DFT results

1. bare Ir(111), surface Ir atom (bonded to H and 9 Ir; 0.1 Å above the adsorbate-free surface's top heavy atom) beside intact adsorbed SiH(NMe2)3, coverage 0.98 per nm²: r²SCAN ΔSCF on r²SCAN+rVV10 geometries (remark: its lab check passed, but had no case like this; at best metastable, as a reacted form is lower) Fermi-referenced Ir 4f7/2 XPS binding energy calibrated to a single measured peak 60.58 eV, iridium 4f7/2 core-electron binding energy shift (ΔCEBE) from the same level in the substrate -0.23 eV, Ir 4f7/2 core-level shift excluding final-state screening, relative to the same line of the substrate -0.33 eV, final-state contribution to the Ir 4f7/2 core-level shift relative to the substrate peak 0.10 eV